ferroelectric lithium niobate in R3c, interstitial fluorine atom (F_i); DFT-HSE06 (remark: the guest may have taken a host atom's site; this charge state isn't settled); minimum F–Nb interatomic distance in charge state +3 2.09 angstrom; minimum F–Li interatomic distance in charge state +2 2.12 angstrom; minimum F–Li interatomic distance in charge state +1 2.07 angstrom